Simulation summary

Si, Au substitutional neighboring a Ga substitutional, charge +1, spin 1/2, about Cs symmetry, nucleus: Au with 3 Si at 2.42 to 2.44 Å and 1 Ga at 2.64 Å, part of the defect, 2.42 Å from the atom with the most spin / PBEsol on HSE06 geometries / ∫(ρ↑ − ρ↓) dV over the atom's Voronoi cell: 0.125 electrons
monoclinic HfO₂ (P2₁/c), S substitutional on O neighboring a Sn substitutional on Hf, charge +1, spin 1/2, on the O site with 3 Hf at a mean 2.08 Å, about C1 symmetry, nucleus: Sn with 5 O at 2.01 to 2.22 Å and 1 S at 2.33 Å, part of the defect, 2.33 Å from the atom with the most spin / DD-PBE0 on HSE06 geometries (remark: this charge is never the stable one) / ∫(ρ↑ − ρ↓) dV over the atom's Voronoi cell: 0.002 electrons